| compound | symmetry | case | method | net spin magnetization integrated over the cell [μ_B] | highest spin magnetic moment among all atomic sites [μ_B] |
|---|---|---|---|---|---|
| Zn6MgSe5Te2 | R3m, no. 160 | substitutional Fe on the Zn site (site 2 of 6), 1-in-18 replacement | r2SCAN+rVV10 | 4 | 3.372 |